Calculated properties

| Compound | Space group | Method | Theoretical minimum direct energy gap [eV] |
|---|---|---|---|
| Cu3CeRb2F12 | Cm | HSE06 | 3.18 |